## bare θ-TaN(0001), ending in Ta, surface Ta atom (bonded to H and 3 N, and to Si of the adsorbate; level with the adsorbate-free surface's top heavy atom) beside reacted SiMe3(NMe2) (split into C4H12NSi (on Ta), CH2 (on Ta) and H (on Ta)), coverage 1.12 × 10¹⁴ cm⁻²
PBEsol ΔSCF on r²SCAN+rVV10 geometries results
remark: its lab check passed, but had no case like this; the surface is metastable, as it has a lower form; other products may be lower
XPS chemical shift of Ta 4f7/2 from the substrate component: -0.76 eV

## uncovered (110) face of tungsten, Ta atom (bonded to 5 N, and to 3 W of the surface) of intact adsorbed Ta(NMe2)5, coverage 0.88 × 10¹⁴ cm⁻²
r²SCAN ΔSCF on r²SCAN+rVV10 geometries results
remark: not checked against measurements; partly dissociated, with a bond stretched by over 18%; at best metastable, as a reacted form is lower; less sure for a transition metal in a compound
core-level Ta 4f7/2 binding-energy shift (relative to Ta bonded to 5 N in gaseous Ta(NMe2)5, after adding the adsorbate-free surface's work function): -0.56 eV
initial-state part of the Ta 4f7/2 shift (relative to Ta bonded to 5 N in gaseous Ta(NMe2)5, after adding the adsorbate-free surface's work function): 2.12 eV
final-state (screening) part of the Ta 4f7/2 shift (relative to Ta bonded to 5 N in gaseous Ta(NMe2)5, after adding the adsorbate-free surface's work function): -2.68 eV